DFT results

## Sr-La-Mn-Sn compound SrLa3Mn4Sn4 [No. 129], transition: Néel
r2SCAN linear response results
mean-field Néel temperature by linear response: 631 K
Curie-Weiss temperature by linear response: -1072 K
magnon bandwidth by linear response: 77 meV